DFT results

At the r2SCAN+rVV10 level, a surface O atom (bonded to 2 Ga, and to Zr of the adsorbate; 1.6 Å below the adsorbate-free surface's top heavy atom) beside the adsorbed product of the step O-H* + Zr(NMe2)4 → O-Zr(NMe2)3* + HNMe2 on (010)-oriented β-Ga<sub>2</sub>O<sub>3</sub> with a hydroxylated surface (terminal OH: 5.8 × 10¹⁴ cm⁻², bridging OH: 5.8 × 10¹⁴ cm⁻²) (coverage 0.73 per nm²) (remark: the product may have lower forms) shows a smallest bond length d(O–Ga) of 1.82 Å, a length of the longest oxygen–gallium bond of 1.97 Å and an oxygen–zirconium bond distance to the adsorbate of 2.18 Å.